[r2SCAN+rVV10 shifted to the HSE06 gap] TeSe2 [No. 1]: RI (long-wavelength limit) = 3.48, high-frequency dielectric constant ε∞ = 12.1, refractive index at 589 nm = 4.78, static electronic birefringence = 0.954, birefringence (λ = 589 nm) = 1.699, threshold energy for direct absorption of 1 per micrometer = 1.82 eV
[r2SCAN] La3Tl5 [No. 63]: n(La 5d) per atom summed over filled states = 2.1, La 5d-band center vs. EF (occupied states) = -1.75 eV, n(La 4f) per atom summed over filled states = 0.1, La 4f-band center vs. EF (occupied states) = -1.14 eV, n(Tl 6s) per atom summed over filled states = 1.3, Tl 6s-band center vs. EF (occupied states) = -6.33 eV
[r2SCAN] TiAuIn [No. 194]: n(In 5p) per atom summed over filled states = 2.5, In 5p-band center vs. EF (occupied states) = -3.93 eV
[r2SCAN] Ti4Cr2Zn3C3 [No. 15]: n(C 2p) per atom summed over filled states = 3.4, C 2p-band center vs. EF (occupied states) = -3.96 eV
[r2SCAN+rVV10 shifted to the HSE06 gap] C4H12BN [P-1]: threshold energy for direct absorption of 1 per micrometer = 7.17 eV, calculated blueshift of the absorption onset from the bandgap = 0.32 eV, threshold energy for direct absorption of 10 per micrometer = 7.65 eV, direct absorption coefficient at 589 nm = 0.00 per μm, ideal solar cell efficiency for a 0.5 μm thick absorber with direct absorption only = 0.0 %
[r2SCAN] Ba2SrPt9 [R-3m]: avg. Bader vol. (Ba) = 21.6 Å³, avg. Bader vol. (Sr) = 17.3 Å³, avg. Bader vol. (Pt) = 20.0 Å³
[r2SCAN] BiCu2F6 [No. 12]: magnitude of the Cu spin magnetic moment with spin-orbit coupling = 0.43 Bohr magnetons, net μ_spin (SOC) = 1.00 μB per formula unit
[r2SCAN+rVV10] Ba2ErNpS6 [No. 14]: minimum Np–S interatomic distance = 2.59 Å, minimum Er–S interatomic distance = 2.66 Å, minimum Ba–S interatomic distance = 3.15 Å
[r2SCAN] MnPtGa [No. 187]: Drude plasma frequency = 6.01 eV, RMS Fermi velocity = 7.56 ×10⁵ m/s, ρλ = 11.4 ×10⁻¹⁶ Ω m², lowest plasma frequency ωp = 5.10 eV, ωp,max = 6.42 eV, product of bulk resistivity and mean free path (ρ0λ) along the optimal axis = 10.7 ×10⁻¹⁶ Ω m²
[r2SCAN] MgTi2Co2Ir2Al [No. 115]: magnitude of the Co spin magnetic moment with spin-orbit coupling = 1.27 Bohr magnetons
[r2SCAN] filled skutterudite YbCo4P12: ε2^inter(0.5 eV) = 40, ε2^inter(0.75 eV) = 16, ε2^inter(1 eV) = 11, ε2^inter(1.25 eV) = 11, ε2^inter(1.5 eV) = 8.7, ε2^inter(2 eV) = 5.6
[r2SCAN] MnNi2AgN [No. 123]: avg. Bader vol. (Mn) = 10.0 Å³, avg. Bader vol. (Ni) = 11.0 Å³, avg. Bader vol. (Ag) = 17.2 Å³, avg. Bader vol. (N) = 8.6 Å³
[r2SCAN+rVV10] C8H4F3NO3 [No. 62]: calculated VBM–CBM gap = 3.03 eV
[r2SCAN] ScTi2Ga2 [No. 127]: Bader partial charge averaged over Sc sites = 1.31 e, Bader partial charge averaged over Ti sites = 0.90 e, Bader partial charge averaged over Ga sites = -1.55 e
[r2SCAN] NdTiGe [No. 129]: n(Nd 5d) per atom summed over filled states = 2.2, Nd 5d-band center vs. EF (occupied states) = -1.56 eV, n(Ti 3d) per atom summed over filled states = 2.8, Ti 3d-band center vs. EF (occupied states) = -1.25 eV, n(Ge 4s) per atom summed over filled states = 1.4, Ge 4s-band center vs. EF (occupied states) = -8.35 eV
[r2SCAN] LiTa3Ir4Sb4 [No. 121]: minimum Ta–Ir interatomic distance = 2.61 Å, minimum Ir–Sb interatomic distance = 2.62 Å, minimum Li–Ir interatomic distance = 2.85 Å
[HSE06] Cs2NaFe(CN)6 (dicesium sodium ferricyanide) [No. 14]: calculated minimum vertical gap between the valence and conduction bands = 3.08 eV
[r2SCAN+rVV10] Sr2GeSe2S2 [P21/m]: magnitude of e²qQ/h at the S site = 21.7 MHz, highest pure quadrupole resonance frequency of sulfur = 10.8 MHz
[r2SCAN] ScZn2In [Cmcm]: unscreened Drude plasma frequency ħω_p = 4.82 eV, first (lowest) plasmon energy = 13.08 eV, −ε1/ε2 at 633 nm = 0.12, solar energy absorption of an opaque layer = 38 %, visible light transmittance of a 10 nm film = 21 %, spectral width of the hyperbolic regime = 0.00 eV
[r2SCAN with spin–orbit coupling] C13H18ClNO2S [No. 2]: energy separation of the spin-split valence bands = 0.00 meV, linear spin-splitting coefficient for holes = 0.00 eV Å, conduction-electron spin splitting = 0.00 meV, spin-splitting strength α in the conduction band = 0.00 eV Å
[r2SCAN] Y2In5Ga [Pbam]: n(Y 4d) per atom summed over filled states = 2.3, Y 4d-band center vs. EF (occupied states) = -2.26 eV, n(In 5s) per atom summed over filled states = 1.1, In 5s-band center vs. EF (occupied states) = -5.57 eV, n(In 5p) per atom summed over filled states = 1.9, In 5p-band center vs. EF (occupied states) = -3.20 eV
[r2SCAN shifted to the HSE06 gap] SrSc2O4 [Cmcm]: threshold energy for direct absorption of 1 per micrometer = 5.15 eV, calculated blueshift of the absorption onset from the bandgap = 0.69 eV, threshold energy for direct absorption of 10 per micrometer = 5.88 eV, direct absorption coefficient at 589 nm = 0.00 per μm, ideal solar cell efficiency for a 0.5 μm thick absorber with direct absorption only = 0.0 %
[r2SCAN] Cu2SF [No. 166]: real part of the dielectric constant at a wavelength of 633 nm = 1.8, ε2 at 633 nm = 1.5
[r2SCAN+rVV10] C20H39N5O7 [P1]: mean atomic volume = 8.0 Å^3/atom